First-principles data

Compound & System & Method & Remark & log10 of the uptake rate ratio of W(110) to Si3N4 at 150 °C & log10 of the uptake rate ratio of W(110) to Si3N4 at 250 °C & log10 of the uptake rate ratio of W(110) to Si3N4 at 350 °C \\
\hline
bare W(110) vs. amorphous Si3N4 (4.3 nm⁻² NH2, 4.3 nm⁻² NH) & initial uptake of tetrakis(dimethylamido)molybdenum after the inhibitor acetic acid (100 Pa; a layer with a one-molecule gap in each cell wherever it stays), precursor at 10 Pa & transition-state theory on r2SCAN+rVV10 (no better than guessing on published processes) & this method missed its lab check on sticking probabilities; first steps on ideal surfaces, not a film's selectivity; one patch of a glass that a learned potential made; the reference surface relaxed to a lower form; the slab has a lower form; this approach missed its lab check on selectivity; uptake on Si3N4 may be too low; uptake on W(110) is rough & -11.4 & -9.4 & -8.1 \\